{"compound": "B4C2TeSe", "system": "two-dimensional (2D) nanosheet", "method": "PBE", "remark": "doubtful", "work function φ [eV]": 2.99}
{"compound": "HfZrTiN3", "space_group": "Imm2", "system": "(010) surface, film thickness 8.9 Å", "method": "PBE", "work function φ [eV]": 2.35}
{"compound": "Zn2PBr", "system": "Se substituting for P in a sheet, 25% Se", "method": "r2SCAN", "remark": "doubtful", "work function φ [eV]": 2.57}
{"compound": "hcp Pd", "space_group": "P63/mmc", "system": "(10-10) surface, 19.2 Å film", "method": "r2SCAN", "work function φ [eV]": 5.19, "experiment": "Pd (fcc, Fm-3m): work function 5.12 eV"}